Computed values

Cu3P11 (Cm) was studied in r²SCAN, where its refractive index n for polarisation along θ = 66° from z, φ = 180° from x equals 3.482, its n (E ∥ b) equals 3.548 and its refractive index n for polarisation along θ = 24° from z, φ = 0° from x equals 3.569.
Within r²SCAN, BaMgO2 (P3121) is found to have an ordinary refractive index of 1.837 and a n (E ∥ c) of 1.858.
epsilon-InSe was studied in r²SCAN and r²SCAN+rVV10, where its ordinary refractive index equals 2.710 and its n (E ∥ c) equals 2.645.
Within r²SCAN, ScLuO3 (P63cm) is found to have an ordinary refractive index of 1.992 and a n (E ∥ c) of 2.052.